Computed values

| Crystal | System | Method | Remark | C_Q(¹¹⁵In) [MHz] |
|---|---|---|---|---|
| non-crystalline In-Ga oxide of metal composition In:Ga = 2:1 | In atom (bonded to 6 O; 3.98 Å from the defect) at an O vacancy (charge +2; the missing O was bonded to 3 In and 1 Ga; nearest metals Ga at 1.8 Å, In at 2.1 Å, In at 2.1 Å, In at 2.6 Å and Ga at 3.8 Å) | HSE06 on r2SCAN geometries | such values missed their lab check, which had only other elements; a learned potential made the glass; includes a lasting rearrangement of the glass; the sign means little, as η is near 1 | -287 |